First-principles data

formula & space group & system & theory & remark & lowest plasmon excitation energy (polarization-averaged or polarized along the best-conducting direction) [eV] \\
\hline
Sc4Os7Ge6 & Im-3m & - & r²SCAN, for the best-conducting or the mean polarisation & above a zero of ε1 at 0.72 eV that is too damped to count & 21.37 \\
Sc2AsS & R-3m & wavelength: 633, thickness: 10 & r²SCAN, for the best-conducting or the mean polarisation & above a zero of ε1 at 1.47 eV that is too damped to count & 18.64 \\
PbTaSe2 & P-6m2 & - & r²SCAN, for the best-conducting or the mean polarisation & above a zero of ε1 at 1.45 eV that is too damped to count & 17.95 \\
CaFe2Si2 & I4/mmm & - & r²SCAN, for the best-conducting or the mean polarisation & above a zero of ε1 at 0.31 eV that is too damped to count & 16.81 \\
MgZr4C3 & R-3m & - & r²SCAN, for the best-conducting or the mean polarisation & above a zero of ε1 at 0.55 eV that is too damped to count & 16.10 \\
La3Cu2Sn3 & Cmcm & - & r²SCAN, for the best-conducting or the mean polarisation & above a zero of ε1 at 0.64 eV that is too damped to count & 12.73 \\
Zr4InC3 & P63/mmc & - & r²SCAN, for the best-conducting or the mean polarisation & above a zero of ε1 at 0.99 eV that is too damped to count & 15.85 \\
PtGaGe & F-43m & - & r²SCAN, for the best-conducting or the mean polarisation & above a zero of ε1 at 4.95 eV that is too damped to count & 15.60 \\